{"compound": "SnGe4Si", "space_group": "Imm2", "system": "P = 3 GPa", "method": "DFT-PBEsol", "min. optical phonon freq. at Γ (imag. as negative) [cm-1]": 53.74}
{"compound": "CdSe (cadmium selenide)", "space_group": "Fm-3m", "system": "-1.2% (110) biaxial strain", "method": "DFT-HSE06", "remark": "doubtful", "calculated minimum direct band gap [eV]": 1.756, "lab value": "unstrained CdSe (P63mc): band gap = 1.74 eV (300 K)"}